{"formula": "HgTl4S2", "sg": "P-1", "case": "(100)-oriented surface, 7.8 Å film", "xc": "DFT (PBEsol)", "E_vac − E_VBM [eV]": 4.11}
{"formula": "In2AlP3", "sg": "Cmc21", "case": "(110)-oriented surface, 11.9 Å film", "xc": "DFT-LDA", "E_vac − E_VBM [eV]": 5.58}
{"formula": "Fr4OCl2", "case": "(100) surface slab, about 14 Å thick (on the ordered crystal's own axes)", "xc": "HSE06 hybrid DFT", "E_vac − E_VBM [eV]": 2.70}
{"formula": "Si2CGe", "sg": "Fmm2", "case": "(110)-oriented surface, 9.7 Å film", "xc": "TASK", "E_vac − E_VBM [eV]": 4.89}
{"formula": "Cu2InAlS4", "sg": "I-42m", "case": "(100)-oriented surface, 13.5 Å film", "xc": "r2SCAN meta-GGA", "E_vac − E_VBM [eV]": 4.86}
{"formula": "VMoTaO6", "sg": "P-421m", "case": "(101)-oriented surface, 8.3 Å film", "xc": "MS1", "E_vac − E_VBM [eV]": 4.79}
{"formula": "ScI3", "case": "Ti_Sc in a sheet, 1 in 8", "xc": "r2SCAN+D3(BJ)-ATM", "E_vac − E_VBM [eV]": 5.53}
{"formula": "PdSeICl", "sg": "P-1", "case": "sheet, 2 layers", "xc": "SCAN+rVV10", "remark": "doubtful: the cells may differ in a second way, such as a distortion that only some of them made, so their differences needn't come from the stated change", "E_vac − E_VBM [eV]": 6.00}
{"formula": "YAl3O6", "case": "(100) film, about 10 Å thick (on the ordered crystal's own axes), with In for the outermost Al", "xc": "HSE06 hybrid DFT", "remark": "doubtful: the cells may differ in a second way, such as a distortion that only some of them made, so their differences needn't come from the stated change", "E_vac − E_VBM [eV]": 5.60}
{"formula": "RaSr2F6", "sg": "I4/mmm", "case": "(100)-oriented surface, 6.3 Å film", "xc": "HLE16", "E_vac − E_VBM [eV]": 7.75}
{"formula": "Sb6S4Se2Te3", "case": "neutral S-on-Se antisite (3-fold site) in a sheet, 30-atom cell", "xc": "r2SCAN meta-GGA", "remark": "doubtful", "E_vac − E_VBM [eV]": 5.12}
{"formula": "ThS2", "sg": "Fm-3m", "case": "(311)-oriented surface, 11.9 Å film", "xc": "EV93", "E_vac − E_VBM [eV]": 5.19}
{"formula": "Tl5Br4I", "sg": "I4/mmm", "case": "(110) surface, 6.6 Å film", "xc": "r2SCAN meta-GGA", "E_vac − E_VBM [eV]": 5.41}
{"formula": "RbNbCl6", "sg": "R-3", "case": "(11-20) surface, 14.1 Å film", "xc": "HSE06 hybrid DFT", "E_vac − E_VBM [eV]": 8.41}
{"formula": "La3NPBi", "sg": "P21/m", "case": "(010)-oriented surface, 8.6 Å film", "xc": "DFT (PBEsol)", "E_vac − E_VBM [eV]": 3.05}
{"formula": "MgY2HfO6", "sg": "P21/c", "case": "(010)-oriented surface, 11.3 Å film", "xc": "DFT (PBEsol)", "E_vac − E_VBM [eV]": 5.91}